Simulation summary

Compound, Symmetry, Case, Theory, Remark, Result
Ga-Zn-O in the amorphous phase (Ga:Zn at. ratio 1:2), -, "Zn atom (with a share of the trapped electrons; neighbours O at 1.96, 2.04 and 2.10 Å; nearest metal Ga at 2.44 Å; 3.69 Å from the defect) at interstitial H (charge -1; as a hydroxyl; nearest metals Ga at 2.4 Å, Zn at 2.5 Å, Zn at 2.5 Å, Zn at 2.7 Å and Zn at 2.7 Å)", HSE06 ΔSCF on r2SCAN geometries, "not checked against measurements; a learned potential made the glass; metals trap two of the electrons, and in HSE06 such forms are almost never as stable as charge +1; includes a lasting rearrangement of the glass; without the cell's charged background, about 0.2 eV higher per unit of positive charge", Zn 2p core-level binding energy shift relative to the Zn average in the defect-free film 0.19 eV
amorphous Al2O3 on an amorphous InGaZn4O7 substrate, -, Zn atom (bonded to 3 O at 1.94 to 2.05 Å and 1 N at 2.21 Å; bonded to the added N; 0.3 Å into the amorphous InGaZn4O7 from the interface) at an O vacancy with 2 N in place of 2 O beside it (charge +5; spin moment 1 μB; 0.9 Å into the amorphous Al2O3 from the interface) in a stack, r2SCAN ΔSCF on HSE06 geometries, atoms' shifts narrowly missed their lab check; one small model of the interface; the mean of any spin-split line; includes a wider rearrangement of the stack; atoms move off their sites, Zn 2p CLS vs. the same atom with the defect absent 1.38 eV
In-Zn-O in the amorphous phase (In:Zn at. ratio 1:1), -, "Zn atom (neighbours O at 1.95, 1.98 and 2.02 Å; H at 1.62 Å; nearest metal Zn at 2.78 Å; 1.62 Å from the defect) at an O vacancy holding one H (charge -1; as H on metal; the missing O was bonded to 1 In and 2 Zn; nearest metals Zn at 1.7 Å, Zn at 1.9 Å, In at 2.1 Å, Zn at 3.3 Å and Zn at 3.5 Å)", HSE06 ΔSCF on r2SCAN geometries, "not checked against measurements; a learned potential made the glass; it may ionize in a larger cell; metals trap two of the electrons, and in HSE06 such forms are almost never as stable as charge +1; without the cell's charged background, about 0.2 eV higher per unit of positive charge", Zn 2p core-level binding energy shift relative to the Zn average in the defect-free film 0.39 eV
In-Zn-O in the amorphous phase (In:Zn at. ratio 1:2), -, "Zn atom (with a share of the trapped electrons; neighbours O at 1.92, 1.98 and 2.10 Å; nearest metal Zn at 2.39 Å; 1.83 Å from the defect) at an O vacancy (charge 0; the missing O was bonded to 1 In and 3 Zn; nearest metals Zn at 1.7 Å, Zn at 1.8 Å, In at 2.2 Å, Zn at 2.7 Å and In at 3.0 Å)", LAK ΔSCF on r2SCAN geometries, not checked against measurements; a learned potential made the glass; it may ionize in a larger cell; includes a lasting rearrangement of the glass, Zn 2p core-level binding energy shift relative to the Zn average in the defect-free film -0.24 eV
In-Zn-O in the amorphous phase (In:Zn at. ratio 1:5), -, "Zn atom (with a share of the trapped electrons; neighbours O at 1.92, 2.01 and 2.01 Å; nearest metal In at 2.52 Å; 1.91 Å from the defect) at an O vacancy with one H 3.5 Å away (charge -1; as H on metal; the missing O was bonded to 1 In and 3 Zn; the metals nearest to the vacant site are In at 1.6 Å, Zn at 1.9 Å, Zn at 2.6 Å, Zn at 2.6 Å and Zn at 3.0 Å)", r2SCAN ΔSCF, "not checked against measurements; a learned potential made the glass; metals trap two of the electrons, and in HSE06 such forms are almost never as stable as charge +1; includes a lasting rearrangement of the glass; without the cell's charged background, about 0.2 eV higher per unit of positive charge", Zn 2p core-level binding energy shift relative to the Zn average in the defect-free film 0.40 eV
amorphous indium gallium zinc oxide with an atomic ratio of In:Ga:Zn = 1:3:6, -, "Zn atom (with a share of the trapped electrons; neighbours O at 1.93 and 1.98 Å; nearest metal Zn at 2.47 Å; 1.63 Å from the defect) at an O vacancy with one H 4.2 Å away (charge -1; as H on metal; the missing O was bonded to 1 Ga and 3 Zn; the metals nearest to the vacant site are Zn at 1.4 Å, Zn at 1.4 Å, Zn at 1.6 Å, Zn at 3.4 Å and Zn at 3.4 Å)", LAK ΔSCF on r2SCAN geometries, "not checked against measurements; a learned potential made the glass; metals trap two of the electrons, and in HSE06 such forms are almost never as stable as charge +1; without the cell's charged background, about 0.2 eV higher per unit of positive charge", Zn 2p core-level binding energy shift relative to the Zn average in the defect-free film 0.09 eV
amorphous indium gallium zinc oxide with an atomic ratio of In:Ga:Zn = 2:3:1, -, "Zn atom (neighbours O at 1.85, 1.96 and 2.04 Å; H at 1.65 Å; nearest metal Zn at 2.68 Å; 1.65 Å from the defect) at an O vacancy holding one H (charge +1; as H on metal; the missing O was bonded to 1 In, 1 Ga and 2 Zn; nearest metals Zn at 1.9 Å, Zn at 2.0 Å, Ga at 2.1 Å, In at 2.4 Å and In at 3.3 Å)", LAK ΔSCF on r2SCAN geometries, "not checked against measurements; a learned potential made the glass; without the cell's charged background, about 0.2 eV higher per unit of positive charge", Zn 2p core-level binding energy shift relative to the Zn average in the defect-free film 0.13 eV
amorphous indium gallium zinc oxide with an atomic ratio of In:Ga:Zn = 1:1:2, -, "Zn atom (neighbours O at 1.89, 1.95 and 1.95 Å; H at 1.61 Å; nearest metal In at 2.88 Å; 1.61 Å from the defect) at an O vacancy holding one H (charge -1; as H on metal; the missing O was bonded to 1 In, 1 Ga and 2 Zn; nearest metals In at 1.6 Å, Ga at 1.6 Å, Zn at 2.5 Å, Ga at 2.9 Å and Zn at 2.9 Å)", r2SCAN ΔSCF, "not checked against measurements; a learned potential made the glass; metals trap two of the electrons, and in HSE06 such forms are almost never as stable as charge +1; without the cell's charged background, about 0.2 eV higher per unit of positive charge", Zn 2p core-level binding energy shift relative to the Zn average in the defect-free film -0.50 eV
zinc blende AsGa, F-43m, "nearest-neighbor Se(As)–Zn(Ga) pair, charge 0, atom: Zn with 3 As at 2.42 Å and 1 Se at 2.58 Å, part of the defect", PBEsol ΔSCF on r2SCAN geometries, "such values missed their lab check, which had only other elements; one k-point can split like atoms by about 0.3 eV", Zn 2p BE shift referenced to the zinc-on-gallium defect with charge -1 0.45 eV
amorphous In-Ga-Zn oxide (In:Ga:Zn = 5:1:6), -, "Zn atom (neighbours O at 1.88, 1.88 and 1.90 Å; nearest metal Zn at 2.63 Å; 2.14 Å from the defect) at an O vacancy (charge +2; the missing O was bonded to 2 In and 2 Zn; nearest metals Zn at 2.1 Å, In at 2.2 Å, In at 2.6 Å, Zn at 2.8 Å and Zn at 3.1 Å)", HSE06 ΔSCF on r2SCAN geometries, "not checked against measurements; a learned potential made the glass; without the cell's charged background, about 0.2 eV higher per unit of positive charge", Zn 2p core-level binding energy shift relative to the Zn average in the defect-free film 0.94 eV